Calculations on gaseous MoCp2Cl2 (name: dichlorobis(cyclopentadienyl)molybdenum) with ωB97M-V//ωB97X-D3(BJ) yield a Mo 4d share of the orbital emptied by vertical ionization of 67 %, a Cl 3p share of the orbital emptied by vertical ionization of 15 %, a C 2p share of the orbital emptied by vertical ionization of 15 % and a root-mean-square radius of the orbital emptied by vertical ionization of 1.7 Å.

Calculations on the S_F defect in rhombohedral AlF3 with HSE06 (remark: this charge state isn't settled) yield a distance from the S atom to its nearest neighbour, Al (charge 0) of 2.22 Å, a displacement of the S atom from the lattice site (charge 0) of 0.72 Å, a distance from the S atom to its nearest neighbour, Al (charge -1) of 2.14 Å and a displacement of the S atom from the lattice site (charge -1) of 0.74 Å.